Computed values

LAK on r2SCAN geometries run on amorphous InGaZnO4, In atom (bonded to 6 O; 3.70 Å from the defect) at interstitial H (charge -1; as H on metal; nearest metals In at 1.8 Å, Zn at 2.0 Å, Ga at 2.9 Å, Ga at 3.0 Å and Ga at 3.2 Å) (remark: such values missed their lab check, which had only other elements; a learned potential made the glass; usually not the lowest form at this charge; includes a lasting rearrangement of the glass) finished: quadrupole coupling C_Q of ¹¹⁵In = -139 MHz
HISS run on alpha-quartz O2Si, pair made of substitutional Sn on the Si site and an O-site vacancy, net spin 0 μB at charge 0 and 1 μB at charge -1 (remark: such values missed their lab check) finished: relaxation energy (charge 0, from the geometry of charge -1) = 1.79 eV, Huang Rhys factor (charge 0, from the geometry of charge -1) = 79, effective phonon energy (charge 0, along the 0/-1 configuration coordinate) = 19 meV, relaxation energy (charge -1, from the geometry of charge 0) = 1.91 eV, Huang Rhys factor (charge -1, from the geometry of charge 0) = 75, effective phonon energy (charge -1, along the 0/-1 configuration coordinate) = 22 meV